First-principles data

mooihoekite Cu9Fe9S16
functional: r²SCAN + SOC
magnetocrystalline anisotropy energy per unit volume: 0.084 MJ/m³
magnetocrystalline anisotropy (MCA): 0.034 meV per magnetic atom

Ti2RhPd9 (space group P4/mmm)
functional: r²SCAN + SOC
magnetocrystalline anisotropy energy per unit volume: 2.00 MJ/m³
magnetocrystalline anisotropy (MCA): 2.2 meV per magnetic atom